DFT results

Sc2PdAu in Fm-3m by r2SCAN => imaginary part of the interband dielectric function at 0.5 eV 19, imaginary part of the interband dielectric function at 0.75 eV 9.1, imaginary part of the interband dielectric function at 1 eV 6.0, imaginary part of the interband dielectric function at 1.25 eV 5.1, imaginary part of the interband dielectric function at 1.5 eV 5.5, imaginary part of the interband dielectric function at 2 eV 4.4